Simulation summary

Q: What does r2SCAN+rVV10 give for Rh4Sb2Sr (No. 140)?
A: The maximum local magnetic moment is 0.29 Bohr magnetons, the magnetisation μ_0M is 0.11 T, the absolute spin polarisation at the Fermi level is 23 % and the FM stabilisation energy against the most favourable competing order is 5 meV per magnetic atom.